Calculated properties

oxygen-vacancy–sulfur complex near the interface of an amorphous ZrO₂ film on amorphous Al₂O₃ (0.1 Å deep in a-Al₂O₃, measured from interface 1) was studied in TASK (remark: one site in one model; shallow levels aren't counted; the passivant doesn't stay bonded at the defect; includes a wider rearrangement of the stack; a more oxidized form may be more stable), where its lowest-formation-energy charge state with the Fermi level at the valence band edge of amorphous ZrO₂ equals 6 e and its q at E_F = E_CBM of amorphous ZrO₂ equals 0.00 e.